First-principles data

| Crystal | Symmetry | Case | Functional | Result | experiment |
|---|---|---|---|---|---|
| KAlSeTe | I2_12_12_1, no. 24 | +1.2% uniaxial strain along [010] | LDA | cell volume per atom 31 Å3/atom | - |
| SiC | P-6m2 | at 1 GPa | PBEsol on HSE06 bands+SOC | electron mobility averaged over all directions at 300 K 272.7 cm2/V·s; μ_e in the basal plane at 300 K 357.4 cm2/V·s; electron mobility along the c axis at 300 K 103.4 cm2/V·s; isotropically averaged hole mobility (T = 300 K) 74.32 cm2/V·s; basal-plane μ_p at 300 K 91.62 cm2/V·s; c-axis μ_p at 300 K 39.72 cm2/V·s | SiC (4H, P63mc): electron mobility = 1000 cm²/(V s) (in the basal plane, 298 K, low doping), hole mobility = 115 cm²/(V s) (298 K, undoped); SiC (4H, P63mc) at ambient pressure: electron mobility = 0.1 m²/(V s), or 1000 cm²/(V s) (along c), hole mobility = 120 cm²/(V s) (in the basal plane, 298 K), hole mobility = 120 cm²/(V s) (along c, 298 K); SiC (6H, P63mc) at ambient pressure: electron mobility = 400 cm²/(V s) (300 K, drift mobility, purest material) |